* Ti4Al3 [P63/m], (0001) surface, 11.2 Å film: r2SCAN surface energy 1.89 J/m2
* Sn6Ge5Si [P3m1], neutral Sn vacancy (site 6 of 6), 36-atom cell: vdW-DF-C09 density of states N(E) averaged over approximately EF ± 0.4 eV 0.210 states/eV per atom
* NaAuSe2 [P2_1/c, No. 14]: HSE06 calculated electronic band gap 1.68 eV
* Ta4W3 [Cm, No. 8], (010) facet, film 8.0 angstroms in thickness: r2SCAN+SOC work function Φ 3.99 eV
* InSnTe [R-3m], sheet, 1 layer: LDA valence band maximum below the vacuum level 4.96 eV
* Sc2Te3 [R-3c], (0001) surface, 13.2 Å film: HSE06 valence band maximum below the vacuum level 6.07 eV
* Cs2SrSn2Se4 [C2/m, No. 12], (010) facet, film 4.2 angstroms in thickness: PBEsol (remark: doubtful: the cells may differ in a second way, such as a distortion that only some of them made, so their differences needn't come from the stated change) surface energy 0.27 J/m2
* Fe4NiAl3 [Cmmm, No. 65]: EAM (force field) G_VRH 51.83 GPa, E_VRH 133.3 GPa, frequency of the highest optical mode at Γ in the computed cell 347.9 cm-1, ν (Hill average) 0.286, aggregate compressional wave velocity VP 5.455 km s⁻¹, vt (polycrystal) 2.986 km s⁻¹
* Li7TaO6 [R3, No. 146], zinc dopant on a lithium site (Zn_Li) (site 2 of 3), 1 of 14 replaced: LDA net spin magnetic moment per cell 1 μB, maximum local spin moment 0.288 μB
* Ta7Cr6 [R-3m, No. 166]: PBEsol elastic tensor component C33 337.9 GPa, elastic tensor component C44 70.86 GPa, ν (Hill average) 0.354, aggregate compressional wave velocity VP 5.009 km s⁻¹, vt (polycrystal) 2.384 km s⁻¹, Debye temperature (elastic) 324.6 K
* Nb10Ge7 [P-31m, No. 162]: r2SCAN density of states N(E) averaged over approximately EF ± 0.4 eV 0.491 states/eV per atom
* Ba3UAgS6 [R-3c], Pa substituting for U, 1 in 4: DSH net spin magnetic moment per cell 3 μB, maximum local spin moment 1.286 μB
* AuBi, slab model of the (001) surface, about 12 Å thick, with palladium in place of the outermost gold: HSE12s+SOC work function Φ 4.37 eV
* MoAlGe [Fmm2, No. 42]: r2SCAN atomic volume 15.0 A^3/atom
* alpha-OsP4, (010) facet, film 4.7 angstroms in thickness: PBEsol calculated smallest direct gap 0.331 eV; vs experiment: bulk OsP4 (h, triclinic, P-1): band gap 0.6 eV (powder, 450 to 500 K, thermal gap, twice the resistivity activation energy, resistivity vs temperature)
* RuB [P6_3/mmc, No. 194], (10-10) facet, film 7.4 angstroms in thickness: r2SCAN work function Φ 5.04 eV
* Hg3Zn5S4Te4 [Pm], neutral Hg interstitial, 32-atom cell: r2SCAN+rVV10+SOC calculated E_gap (HOMO-LUMO) 0.000 eV
* Ce2S3O [Pn-3m]: SevenNet-0 (machine-learned potential) frequency of the highest optical mode at Γ in the computed cell 316.7 cm-1
* RbBaHgBi [F-43m, No. 216], (110) facet, film 11.9 angstroms in thickness: SCAN (remark: doubtful: it includes the strain energy of another functional's geometry) surface energy 0.31 J/m2
* AsSe2 [C2/m], sheet, 5 layers: rVV10 energy of cleavage 0.43 J/m2
* La2Ta2O5Se2 [I4/mmm, No. 139], (101) facet, film 8.0 angstroms in thickness: HSE06 calculated electronic band gap 0.55 eV
* BaLaFeO4 [I4mm], (100) surface, 9.4 Å film: SevenNet-0 (machine-learned potential) surface energy 0.77 J/m2
* AgInSTe [Cc], (010) surface, 4.3 Å film: PBEsol valence band maximum below the vacuum level 5.63 eV
* Ru5Rh [C2/m, No. 12], neutral ruthenium monovacancy (V_Ru) (site 3 of 5), 36-atom supercell, Rh-rich conditions: HSE06 (remark: doubtful: it includes the strain energy of another functional's geometry) formation energy E_f 2.83 eV